DFT results

Cu₇S₅SeTe (R3m, rhombohedral), at 12 GPa; WC; mean density of states in a window of roughly ±0.4 eV centred on E_F 0.617 states/eV per atom
Ba₂AlBiO₆ (I4/mmm, tetragonal), on the lattice of Sr2AlBiO6; HSE; avg. NN distance r_NN 2.094 Å; mean bond length between the Ba site and its 8 nearest neighbours 2.799 Å
Ag₅PdSn₂ (R3m, rhombohedral); r²SCAN (remark: doubtful: it includes the strain energy of another functional's geometry); E_f -0.04 eV/atom
Ba₂InGaO₅ (Cm, monoclinic), -0.5% biaxial strain in the (001) plane; DFT-LDA; theoretical bandgap 1.83 eV
Li2GeSe3 (Imm2); AM05; E_f -0.76 eV/atom
CFN (P4/nmm); PET-MAD-S 1.6+D3(BJ) (machine-learned potential); second-order elastic constant C11 11.04 GPa; second-order elastic constant C12 7.53 GPa; second-order elastic constant C13 -1.10 GPa; second-order elastic constant C33 24.14 GPa; second-order elastic constant C44 -0.66 GPa
Bi₂S₂Se (R3̄m, rhombohedral); HSE06+D3(BJ); theoretical minimum direct band gap 1.363 eV
Ge4SeTe3 (Pm); r²SCAN; E_f -0.06 eV/atom
ZrCoGe (Pnma, orthorhombic); HSE; mean atomic volume 15.2 Å³/atom
Pb₂CdSSe₂ (I4mm, tetragonal), +1.6% biaxial strain in the (001) plane; PET-MAD-S 1.6 (machine-learned potential); mean atomic volume 27.2 Å³/atom
BiAlO₃ (P2₁/m, monoclinic); r2SCAN+D3(BJ); mean atomic volume 12.9 Å³/atom
hexagonal strontium nickelate, at 9 GPa; G0W0+BSE (remark: doubtful: the differences between the cells may be largely numerical noise or rounding); median of the energy distribution of optical transitions 6.411 eV
SnC₂N₂S₂ (P1̄, triclinic); rev-vdW-DF2; E_f 0.06 eV/atom
Ta₂InSe₂S₂ (Imm2, orthorhombic); GGA-PBEsol; mean atomic volume 22.1 Å³/atom
InGaAlSb3 (P1), Cm order; MVS; theoretical bandgap 0.00 eV
ordered Al₀.₂₅Ga₀.₇₅P₀.₂₅As₀.₅Sb₀.₂₅ (P1, triclinic); r²SCAN; E_f -0.42 eV/atom
NaCrSe₂ (P3̄m1, trigonal); r²SCAN; isotropic aggregate V_S 2.710 km s⁻¹; θ_D from the mean sound velocity 325.2 K
CoRhPtNi (Pmmm); r²SCAN; E_f -0.10 eV/atom
Ge₂H₆O₂Te (Cmcm, orthorhombic); rVV10; theoretical minimum direct band gap 1.810 eV
C₁₄H₁₀Ga₂Cl₄O₄ (P1̄, triclinic); r2SCAN+D3(BJ) (remark: doubtful); directional harmonic mean hole mass ⟨1/m_h*⟩⁻¹ 6.978 m0
Hf3Co4Ge4 (Immm); GGA-PBEsol; mean atomic volume 14.3 Å³/atom
Mn₄CuC₂As (P6̄m2, hexagonal), on the lattice of Mn4AuC2As; HSE; theoretical bandgap 0.00 eV
CrZn₃ (I4/mmm, tetragonal), no spin; DFT-LDA; mean density of states in a window of roughly ±0.4 eV centred on E_F 0.884 states/eV per atom
Sc₄SeS₂ (R3̄m, rhombohedral); r2SCAN+rVV10; bulk modulus B 89 GPa
Ga4BAs4Sb (R3m); PET-MAD-S 1.6 (machine-learned potential); second-order elastic constant C44 40.68 GPa; Voigt-Reuss-Hill Poisson ratio ν_VRH 0.239; H_V (empirical estimate) 6.520 GPa; longitudinal wave velocity of the polycrystalline aggregate 4.848 km s⁻¹; isotropic aggregate V_S 2.838 km s⁻¹; θ_D from the mean sound velocity 334.2 K
C₁₀H₄Br₄N₂ (Cc, monoclinic); r2SCAN+D3(BJ); lowest optical-branch frequency at the BZ center (negative for an imaginary mode) 29.55 1/cm
Nb2Sn (I4/mmm); MS0; mean density of states in a window of roughly ±0.2 eV centred on E_F 0.448 states/eV per atom; average Fermi velocity 4.664 10⁵ m/s
Sc₃SnO (Pm3̄m, cubic); DFT-LDA; mean atomic volume 16.5 Å³/atom
Ca₃SbBrCl₂ (P4/mmm, tetragonal); DFT-LDA; effective mass of electrons 0.40 m0
ordered Mg₀.₅Hg₀.₅S₀.₇₅Te₀.₂₅ (R3m, rhombohedral); PET-MAD-S 1.6 (machine-learned potential) (remark: without LO-TO splitting); highest Γ-point phonon frequency 366 1/cm
Sr₂TeSeV₄O₁₆ (C2/m, monoclinic); HSE; theoretical bandgap 2.43 eV
AgPtAu6 (I4/mmm), +0.75% biaxial strain in the (110) plane; EAM (force field); strain energy per atom 1.010 meV/atom; average in-plane normal stress (+ tensile, − compressive) 1.297 GPa